Calculated properties

Task: estimate the SevenNet-l3i5 (machine-learned potential) result for KScSSe in R3m, rhombohedral.
Answer: isotropic shear modulus μ (Hill approximation) 26.26 GPa, E$_{VRH}$ 66.20 GPa, stiffness matrix element C11 83.28 GPa, stiffness matrix element C12 27.08 GPa, stiffness matrix element C13 27.96 GPa and stiffness matrix element C33 82.01 GPa

Q: What does r2SCAN give for MnGeO$_3$ in R32, rhombohedral (remark: not the ground state)?
A: The isotropic shear modulus μ (Hill approximation) is 74.64 GPa, the E$_{VRH}$ is 198.9 GPa, the stiffness matrix element C11 is 313.2 GPa, the stiffness matrix element C12 is 179.1 GPa, the stiffness matrix element C13 is 120.1 GPa and the stiffness matrix element C33 is 320.8 GPa.

Task: estimate the PET-OMat-S (machine-learned potential) result for WFeNi$_6$ in P4/mmm, tetragonal.
Answer: isotropic shear modulus μ (Hill approximation) 90.04 GPa, E$_{VRH}$ 236.4 GPa, stiffness matrix element C11 294.5 GPa, stiffness matrix element C12 167.8 GPa, stiffness matrix element C13 175.0 GPa and stiffness matrix element C33 272.8 GPa

Q: What does SevenNet-l3i5 (machine-learned potential) give for Nb3WPt8 in Immm?
A: The isotropic shear modulus μ (Hill approximation) is 34.05 GPa, the E$_{VRH}$ is 97.46 GPa, the isotropic Poisson ratio (VRH) is 0.431, the longitudinal sound velocity v$_l$ (polycrystalline) is 4.063 km/s, the aggregate shear-wave velocity V$_S$ is 1.414 km/s and the elastic-constant Debye temperature T$_D$ is 188.2 K.

Q: What does PET-MAD-S 1.6+D3(BJ) (machine-learned potential) give for BeHg$_2$ZnTe$_4$ in P-4m2, tetragonal?
A: The isotropic shear modulus μ (Hill approximation) is 19.61 GPa, the E$_{VRH}$ is 51.74 GPa, the stiffness matrix element C11 is 76.90 GPa, the stiffness matrix element C12 is 23.96 GPa, the stiffness matrix element C13 is 40.27 GPa and the stiffness matrix element C33 is 67.73 GPa.

Q: What does MACE-MPA-0+D3(BJ) (machine-learned potential) give for Ga$_4$SeS$_3$ in C2/m, monoclinic (C2/m order with 50% unlike pairs)?
A: The isotropic shear modulus μ (Hill approximation) is 22.66 GPa, the E$_{VRH}$ is 56.56 GPa, the Γ-point frequency of the computational cell's topmost phonon branch is 342.5 1/cm, the energy relative to the Cm ordering is -3.260 meV atom⁻¹ and the isotropic Poisson ratio (VRH) is 0.248.

Task: estimate the r2SCAN result for AgZnInSe$_3$ in Cm, monoclinic.
Answer: isotropic shear modulus μ (Hill approximation) 17.48 GPa, E$_{VRH}$ 47.43 GPa, isotropic Poisson ratio (VRH) 0.357, longitudinal sound velocity v$_l$ (polycrystalline) 3.759 km/s and aggregate shear-wave velocity V$_S$ 1.772 km/s

Task: estimate the vdW-DF-cx result for CsK2F3 in P-3m1.
Answer: isotropic shear modulus μ (Hill approximation) 16.10 GPa, E$_{VRH}$ 40.69 GPa, stiffness matrix element C11 49.13 GPa, stiffness matrix element C12 15.89 GPa and stiffness matrix element C13 21.20 GPa

Task: estimate the PET-MAD-S 1.6 (machine-learned potential) result for TaVW$_2$ in Fm-3m, cubic.
Answer: isotropic shear modulus μ (Hill approximation) 62.75 GPa, E$_{VRH}$ 171.0 GPa, stiffness matrix element C11 294.6 GPa, stiffness matrix element C12 163.0 GPa, stiffness matrix element C44 60.78 GPa and isotropic Poisson ratio (VRH) 0.362

Task: estimate the MACE-MPA-0 (machine-learned potential) result for NaCa2GaO4 in I-42m (remark: doubtful: it relaxed to a cell whose proportions differ from the given one's by over 8%).
Answer: isotropic shear modulus μ (Hill approximation) 21.45 GPa, E$_{VRH}$ 57.42 GPa, stiffness matrix element C11 111.9 GPa, stiffness matrix element C12 47.75 GPa, stiffness matrix element C13 56.57 GPa and stiffness matrix element C33 52.85 GPa

Task: estimate the PET-OMAD-S (machine-learned potential) result for BaSrCu2Si2 in P-6m2.
Answer: isotropic shear modulus μ (Hill approximation) 20.07 GPa, E$_{VRH}$ 53.67 GPa, stiffness matrix element C11 88.96 GPa, stiffness matrix element C12 60.61 GPa, stiffness matrix element C13 30.66 GPa and stiffness matrix element C33 80.29 GPa

Q: What does PET-MAD-S 1.6 (machine-learned potential) give for MgY$_3$Rh$_3$Zn$_2$ in Amm2, orthorhombic?
A: The isotropic shear modulus μ (Hill approximation) is 32.87 GPa, the E$_{VRH}$ is 88.15 GPa, the isotropic Poisson ratio (VRH) is 0.341, the longitudinal sound velocity v$_l$ (polycrystalline) is 4.417 km/s, the aggregate shear-wave velocity V$_S$ is 2.170 km/s and the elastic-constant Debye temperature T$_D$ is 270.4 K.